Computed values

We ran DFT-PBEsol on a nanosheet of HfGe3Se6S2 and found that its vacuum work function is 5.8 eV.

We ran DFT (r2SCAN) on a nanosheet of Ti2S2Se and found that its vacuum work function is 4.6 eV.

When a nanosheet of MgGeSe3 (on the lattice of CdGeSe3) is calculated with DFT (r2SCAN) (remark: doubtful), the vacuum work function is 6.9 eV.

We ran DFT-PBEsol on a nanosheet of BiInSe2Te and found that its vacuum work function is 5.8 eV.

When a sheet of VTe2 is calculated with DFT-PBEsol, the vacuum work function is 4.6 eV.

We ran PW91 on a sheet of TiSnSe4 (+1.6% biaxial strain in its plane) and found that its vacuum work function is 6.0 eV.

We ran WC on a nanosheet of ordered TiTe1.5S0.5 and found that its vacuum work function is 5.1 eV.

We ran DFT-PBE on a nanosheet of ordered SnS1.5Te0.5 (on the lattice of W2S3Te) (remark: doubtful: the cells may differ in a second way, such as a distortion that only some of them made, so their differences needn't come from the stated change) and found that its vacuum work function is 4.5 eV.

We ran DFT-PBEsol on a sheet of MoReS2Se2 (-1.6% biaxial strain in its plane) (remark: doubtful) and found that its vacuum work function is 4.4 eV.

When a sheet of TiSe2 is calculated with AM05, the vacuum work function is 5.4 eV.

We ran DFT (r2SCAN) on a sheet of Nb3Se4S2 and found that its vacuum work function is 5.1 eV.

We ran WC on a nanosheet of ordered FeS0.5Te0.5 (+1.2% uniaxial strain in its plane, at right angles to a shortest lattice vector) (remark: doubtful) and found that its vacuum work function is 4.3 eV.